Computed values

According to vdW-DF-cx, Cd substituting for Cu in 2H-YCuO2 (space group P63/mmc) (1 in 8) has a calculated largest eigenvalue gap in the neighborhood of the Fermi level of 1.516 eV and a calculated occupied-unoccupied gap of 0.000 eV. When undoped YCuO2 (phase not stated) is measured, the optical gap is 3.5 eV. According to HSE, Cd1 Mg2 O4 Zn1 (space group P-4m2) has a calculated largest eigenvalue gap in the neighborhood of the Fermi level of 2.924 eV and a calculated occupied-unoccupied gap of 2.924 eV. According to DD-r2SCANH, 3R-InSe has a calculated largest eigenvalue gap in the neighborhood of the Fermi level of 1.385 eV and a calculated occupied-unoccupied gap of 1.385 eV. When it is measured, the band gap is 1.26 eV (γ, single crystal, 300 K, direct). According to HSE, In3 N8 Sc5 (space group Fmm2) has a calculated largest eigenvalue gap in the neighborhood of the Fermi level of 2.530 eV and a calculated occupied-unoccupied gap of 2.530 eV. According to r²SCAN, In_{Hg} in Hg1 S1 Se1 Zn1 (space group P2221) (1-in-8 replacement) has a calculated largest eigenvalue gap in the neighborhood of the Fermi level of 0.576 eV and a calculated occupied-unoccupied gap of 0.000 eV. At the HLE17 level, Cd4 Se3 Te1 (space group P3m1) shows a calculated largest eigenvalue gap in the neighborhood of the Fermi level of 0.801 eV and a calculated occupied-unoccupied gap of 0.801 eV. According to HSE, O_{i} (q = 0) in S3 Se2 Te1 Zn6 (space group P3m1) (periodic cell with 36 atoms) has a calculated largest eigenvalue gap in the neighborhood of the Fermi level of 1.524 eV and a calculated occupied-unoccupied gap of 1.524 eV. According to HSE, V_{N} (q = 0) (site 8 of 8) in Ga3 In3 N8 Sc2 (space group Cm) (periodic cell with 32 atoms) has a calculated largest eigenvalue gap in the neighborhood of the Fermi level of 1.611 eV and a calculated occupied-unoccupied gap of 0.000 eV.